Simulation summary

According to r²SCAN+D3(BJ), As1 F1 O1 (space group Pna2$_1$, #33) has a unit cell dimension c of 4.325 Å, a ρ of 3.641 g/cm³ and a ⟨d$_{NN}$⟩ of 1.770 Å. According to DFT-PBEsol, Al1 Ru3 Ti4 (space group Pmmm, #47) has a lowest Γ-point phonon frequency excluding acoustic modes (imaginary reported as negative) of 94.77 1/cm, an electron-phonon mass enhancement parameter λ of 0.221 and a mean free path l$_e$ of conduction electrons at 300 K of 8.190 nm. According to DFT-HSE06, Al8 As1 N7 (space group F$\bar{4}$3m, #216) (remark: doubtful: it includes the strain energy of another functional's geometry) has a formation energy from the elements of -1.10 eV per atom. According to r²SCAN-L, Cr1 Nb5 (space group Cmmm, #65) (remark: doubtful: it includes the strain energy of another functional's geometry) has a formation energy from the elements of 0.07 eV per atom. At the vdW-DF3-opt2 level, Al4 As2 N1 P1 (space group Pm, #6) (remark: doubtful: it includes the strain energy of another functional's geometry) shows a formation energy from the elements of -0.61 eV per atom. At the DFT-HSE06 level, Cu1 Hf1 Sc2 (space group P4/mmm, #123) shows a second-order elastic constant C$_{13}$ of 58.48 GPa, a second-order elastic constant C$_{33}$ of 131.2 GPa, a second-order elastic constant C$_{44}$ of 48.46 GPa, a Hill-averaged Poisson ratio of 0.285, a longitudinal wave velocity of the polycrystalline aggregate of 4.513 km/s and a transverse wave speed c$_T$ in a polycrystalline solid of 2.476 km/s. At the ωB97X level, F6 Sr1 V1 Zn1 (space group P312, #149) shows a calculated energy band gap of 7.66 eV. At the DFT-r2SCAN level, Ag1 As1 O4 Sr1 (space group Cmcm, #63) shows an average volume per atom of 15.2 Å^3/atom. According to DFT (LDA), NbCdGa2 (space group P4/mmm) has a formation energy from the elements of -0.13 eV per atom. At the r²SCAN+SOC level, gamma-CsPbI3 (space group Pnma) (+1% biaxial strain in the (001) plane) shows a calculated energy band gap of 2.19 eV. According to DFT (LDA), Al2 Ga1 N3 (space group Cmc2$_1$, #36) has an average volume per atom of 10.7 Å^3/atom. At the r²SCAN+SOC level, La1 Ru1 (space group Pm$\bar{3}$m, #221) shows a formation energy from the elements of -0.05 eV per atom.